Simulation summary

formula & space group & system & method & calculated band gap E$_g$ [eV] & lab value \\
\hline
rhombohedral Cs$_3$LuCl$_3$Br$_3$ & R3m, No. 160 & at 0.5 GPa & PBE0@PBE & 6.43 & - \\
SnSi5C6 & Pm & - & GFN1-xTB (tight binding) & 1.69 & - \\
cubic perovskite KNbO$_3$ & - & - & GW (G0W0 from PBE) & 2.36 & - \\
tetragonal ordered Cd$_{0.4}$Zn$_{0.6}$O & I$\bar{4}$m2, No. 119 & - & r2SCAN meta-GGA & 0.45 & Cd0.4Zn0.6O (alloy, wurtzite, P63mc): optical gap 2.95 eV (direct, electrodeposited polycrystalline film, optical transmission) \\
tetragonal CuAl$_3$ & P4/mmm, No. 123 & - & PBE+D3(BJ) & 0.00 & - \\
rhombohedral Ba$_4$HfO$_6$ & R$\bar{3}$c, No. 167 & - & HSE06 hybrid DFT & 4.57 & - \\
orthorhombic TiZr$_2$O$_6$ & Immm, No. 71 & at 10 GPa & TPSS & 2.07 & - \\
NiAuAg6In4 & Cm & - & r2SCAN meta-GGA & 0.00 & - \\
defect chalcopyrite ZnIn$_2$Se$_4$ & - & +1% biaxial strain in the (001) plane & DFT (PBE) & 0.99 & unstrained ZnIn2Se4 (defect chalcopyrite, I-4): band gap 1.82 eV (298 K) \\
tetragonal ordered Sn$_{0.75}$Si$_{0.25}$ & P$\bar{4}$m2, No. 115 & -1.5% biaxial strain in the (100) plane & DFT-LDA & 0.00 & - \\
cubic CsPbBr$_3$ & - & +3% shear strain between [110] and [001] & HSE06@PBE & 1.94 & - \\
SrBi$_2$O$_4$ & - & free-standing 2D crystal, -0.75% biaxial strain in its plane & DFT (PBE) & 2.78 & - \\